DFT results

| formula | symmetry | case | functional | result |
|---|---|---|---|---|
| AuCsBr6 | R-3, rhombohedral | - | DD-PBE0 | calculated Eg 1.62 eV |
| TiBaN2 | I-42d, tetragonal | - | TASK | calculated Eg 2.74 eV |
| ordered Rb1.5Na1.5As | R-3m, rhombohedral | - | OFR2 | cell volume per atom 36.2 Å3/atom |
| Rb2SiH6 | Fm-3m, cubic | - | DFT (PBEsol) | formation energy from the elements -0.22 eV atom⁻¹ |
| TaTiSi2 | Pmn21 | - | DFT (LDA) | electronic density of states near the Fermi level (within about 0.2 eV) 0.518 states/eV per atom |
| AgPdNb4 | Cmmm, orthorhombic | at the lattice parameters of Zr4PdAg | WC | calculated Eg 0.00 eV |
| ordered Ta0.5Nb0.5N | P-6, hexagonal | at the lattice parameters of TaWN2 | r2SCAN+SOC | calculated Eg 0.00 eV |
| L12 Rh3V | - | under uniaxial strain of -0.75% in the [111] direction | HSE12 | electronic density of states near the Fermi level (within about 0.2 eV) 0.337 states/eV per atom; mean Fermi speed 7.032 10⁵ m/s; strain energy Es 1.302 meV atom⁻¹; stress along the uniaxial loading direction (positive for tension) -4.252 GPa |